Calculated properties

cubic ScCo2Sn (space group Fm-3m, cubic), +3% equibiaxial strain in (001) | LDA (VWN) | net magnetization 0.26 μ_B/atom [experiment: unstrained ScCo2Sn (Fm-3m): saturation moment per atom 0.255 μB (at 4.2 or 5 K)]
orthorhombic TiV2Co6Sn3 (space group Immm, orthorhombic) | PBEsol | net magnetization 0.65 μ_B/atom